1. AsC2InNb4 (space group P-6m2, hexagonal): r²SCAN D_calc 8.02 g/cm³, decomposition energy (negative if stable) 12 meV atom⁻¹, cohesive energy Ec 6.40 eV atom⁻¹, N(EF) 0.42 per eV per atom
2. TlBaAg2Te4 (thallium barium silver telluride) (space group Cmcm, orthorhombic), spin-unpolarized: r²SCAN heat of formation -0.67 eV atom⁻¹